Q: What does HSE06+D3(BJ) give for W2S (P4/nmm, tetragonal) (on the lattice of Nb2S)?
A: The calculated band gap E_g is 0.00 eV.

Task: estimate the DFT-r2SCAN result for Rb2NaMgF6 (Fm-3m, cubic).
Answer: length of lattice vector a 8.457 Å, density ρ 3.648 g/cm3 and ⟨d_NN⟩ 2.205 Å

Task: estimate the DFT (LDA) result for SrRu2Si2 (I4/mmm, tetragonal).
Answer: volume per atom 17.3 Å3/atom

Task: estimate the DD-r²SCANH result for tetragonal barium peroxide (-2% uniaxial strain along [100]).
Answer: calculated band gap E_g 5.15 eV

Q: What does SevenNet-0 (machine-learned potential) give for La2Ga2O2Se3S (Pmc2_1, orthorhombic) (remark: without LO-TO splitting)?
A: The ω_max(Γ) is 554 1/cm.

Task: estimate the DFT-PBEsol result for NiCo2Si3 (P4/mmm, tetragonal).
Answer: ΔE_f -0.49 eV atom⁻¹

Task: estimate the MS2 result for VCoSi (F-43m).
Answer: ΔE_f -0.45 eV atom⁻¹

Q: What does DFT-HSE06 give for Rb3Br2Cl (Cmcm, orthorhombic)?
A: The calculated direct gap E_g,dir is 5.539 eV.